Within transition-state theory on optB88-vdW//r2SCAN+rVV10 (no better than guessing on published processes), the initial uptake of bis(ethylbenzene)molybdenum after the inhibitor pyridine (100 Pa; a layer with a one-molecule gap in each cell wherever it stays) on clean TiN(100) versus amorphous Al2O3 with a surface OH density of 7.2 per nm² (precursor at 10 Pa) (remark: r2SCAN+rVV10 missed its lab check on sticking probabilities; first steps on ideal surfaces, not a film's selectivity; one patch of a glass that a learned potential made; the limits are for a further step that takes 1 s or no time; the slab has a lower form; this approach missed its lab check on selectivity; uptake on Al2O3 may be too low; uptake on TiN(100) is rough) is found to have a lower limit of log10 of the uptake rate on TiN(100) over that on Al2O3 (150 °C) of -20.3, a lower limit of log10 of the uptake rate on TiN(100) over that on Al2O3 (250 °C) of -10.9, a lower limit of log10 of the uptake rate on TiN(100) over that on Al2O3 (350 °C) of -9.0, a upper limit of log10 of the uptake rate on TiN(100) over that on Al2O3 (150 °C) of -13.2, a upper limit of log10 of the uptake rate on TiN(100) over that on Al2O3 (250 °C) of -8.1 and a upper limit of log10 of the uptake rate on TiN(100) over that on Al2O3 (350 °C) of -4.5.